Computed values

potassium manganese trichloride (KMnCl₃) [Pnma]
functional: r2SCAN+U
formation energy: -1.90 eV per atom
experiment: KMnCl3 (phase not stated): formation enthalpy = -223.4 kcal/mol, or -1.938 eV/atom (298 K, solution calorimetry)